Calculated properties

Crystal	Symmetry	System	Functional	Remark	Substitutional energy [eV]
fluorite-type purple gold	-	gold-site ruthenium, substituted fraction x = 1/8	BEEF-vdW	doubtful: it includes the strain energy of another functional's geometry	-0.23
Pt3Al	I4/mcm	Na substituting for Al, 1 in 8	PET-OMat-S (machine-learned potential)	-	2.58
Pb6SSe2Te3	P1	Bi substituting for Te (site 2 of 3), 1 in 6	HSE06	doubtful: it includes the strain energy of another functional's geometry	1.76
HfK2O6Ta	Fm-3m, no. 225	potassium-site strontium, substituted fraction x = 1/8	LDA	doubtful: it includes the strain energy of another functional's geometry	-4.68